First-principles data

additional H atom in a-W₃₆Si₁₄N₅₀, in one cell, at the most stable site, with nearby atoms N 1.03, Si 2.23, W 2.63 Å away, without zero-point energy by DFT (r2SCAN) (remark: not checked against measurements; a learned potential made the glass) → solution energy E_sol at the lowest-energy site (per atom, referenced to H₂ gas) -0.47 eV
additional S atom in a-Ti₃₇Al₂₇C₃₆, in one cell, at the most stable site, with nearby atoms Al 2.29, Ti 2.32, Ti 2.42, Ti 2.48, Ti 2.52, Ti 2.84 Å away, without zero-point energy by DFT (r2SCAN) (remark: not checked against measurements; the glass itself settled at a site, which makes this unsure; a most stable site has a host atom moved to another place, and a lower one may have been missed; a learned potential made the glass) → ΔE_sol per atom from triplet S₂(g) at the lowest-energy site -2.18 eV
additional O atom in a-Zr₄₁Si₁₁N₄₈, in one cell, at the most stable site, with nearby atoms Si 1.71, Zr 2.16, Zr 2.17 Å away, without zero-point energy by PBEsol on rescaled r2SCAN geometries (remark: not checked against measurements; the glass itself settled at a site, which makes this unsure; a site's energy may be too low, if the glass itself settled; a most stable site has a host atom moved to another place, and a lower one may have been missed; a learned potential made the glass) → ΔE_sol per atom from triplet O₂(g) at the lowest-energy site -5.11 eV
additional Ar atom in a-Ta₃₆Si₁₄N₅₀, in one cell, at the most stable site, with nearby atoms N 2.59, N 2.64, N 2.68, N 2.70, Ta 2.85, Si 2.87, N 2.88, N 2.90, Ta 2.93, N 2.95, Si 2.97, Ta 3.12, Ta 3.16, Ta 3.41 Å away, without zero-point energy by DFT (r2SCAN) (remark: not checked against measurements; the glass itself settled at a site, which makes this unsure; a learned potential made the glass) → Es at the lowest-energy site per atom, relative to gas-phase Ar 2.92 eV
additional O atom in a-TiB₂, one cell, most stable site, distances to neighboring Ti atoms 1.92, 1.96, 1.99 and 2.12 Å, without ZPE correction by PBEsol on rescaled r2SCAN geometries (remark: not checked against measurements; a learned potential made the glass) → ΔE_sol per atom from triplet O₂(g) at the lowest-energy site -3.77 eV
additional B atom in a-Ti₃₇Al₂₇C₃₆, averaged over structural models, ZPE neglected by DFT (r2SCAN) (remark: not checked against measurements; a most stable site has a host atom moved to another place, and a lower one may have been missed; a learned potential made the glass) → E_sol per atom at the most stable site, α-rhombohedral B reference -0.97 eV
additional B atom in a-Al₆₀Ti₄₀, in one cell, at the most stable site, with nearby atoms Al 2.19, Al 2.23, Ti 2.31, Ti 2.32, Al 2.37, Ti 2.38, Ti 2.60 Å away, without zero-point energy by RPBE on rescaled r2SCAN geometries (remark: not checked against measurements; a learned potential made the glass) → E_sol per atom at the most stable site, α-rhombohedral B reference -0.76 eV
additional N atom in a-Ru₈₀P₂₀, one cell, most stable site, distances to neighboring Ru atoms 1.91, 1.91, 1.95 and 1.99 Å, without ZPE correction by PBEsol on rescaled r2SCAN geometries (remark: not checked against measurements; a learned potential made the glass) → solution energy E_sol at the lowest-energy site (per atom, referenced to N₂ gas) 0.01 eV